Calculated properties

Compound  Space group  Theory  Remark  Result
Ba7PtAu4  #8  r2SCAN meta-GGA  -  density of states at the Fermi level 0.64 per eV per atom
MnV2Te6  C2/m  r2SCAN+rVV10  -  shortest V–Te distance 2.66 Å; shortest Mn–Te distance 2.68 Å
C6H7BrO3  #19  r2SCAN+rVV10 shifted to the HSE06 gap  -  index of refraction for a-polarized light (589 nm) 1.69; refractive index nb at 589 nm 1.69; index of refraction for c-polarized light (589 nm) 1.83
Cs2ScTe3  #63  r2SCAN+rVV10  -  plasma frequency 2.76 eV; root-mean-square Fermi velocity 11.6 ×10⁵ m/s; electrical resistivity times electron MFP 74.5 ×10⁻¹⁶ Ω m²; smallest principal plasma frequency 0.01 eV; ħω_p (max) 4.77 eV; product of resistivity and electron mean free path along the most favourable axis 24.8 ×10⁻¹⁶ Ω m²
Y2IrCuC  P4/mmm  r2SCAN meta-GGA  -  n(Y 4d) per atom summed over filled states 2.1; band center ε_4d − EF of occupied Y states -2.56 eV; n(Ir 5d) per atom summed over filled states 7.5; band center ε_5d − EF of occupied Ir states -3.40 eV; n(Cu 3d) per atom summed over filled states 9.8; band center ε_3d − EF of occupied Cu states -2.72 eV
CaAg2Au4Sn  #166  r2SCAN meta-GGA  elastically unstable  second-order elastic constant C11 114 GPa; second-order elastic constant C12 81.7 GPa; second-order elastic constant C13 64.0 GPa; second-order elastic constant C33 144 GPa; second-order elastic constant C44 -4.0 GPa; second-order elastic constant C14 -5.3 GPa
Mg2Ga3Al2  #2  r2SCAN meta-GGA  -  shortest Ga–Al distance 2.73 Å; shortest Mg–Ga distance 2.89 Å
CaScIn  #62  r2SCAN meta-GGA  -  density of states at the Fermi level 0.025 per eV per atom
Ag2Au8Ga  #12  r2SCAN meta-GGA  -  average interband contribution to Im(ε) in the 800–2500 nm range 45
NdRhIn5  #123  r2SCAN meta-GGA  -  imaginary part of the dielectric constant due to interband transitions at 3 eV 13; imaginary part of the dielectric constant due to interband transitions at 5 eV 6.7
Y3FeSi3  C2/m  r2SCAN meta-GGA  -  EFG tensor eigenvalue Vzz for Fe -2.77 ×10²¹ V/m²; ηQ(Fe) 0.53
Pd8Zn2Bi  #12  r2SCAN meta-GGA  -  real dielectric function ε1(633 nm) -8.0; imaginary permittivity ε″ at 633 nm 19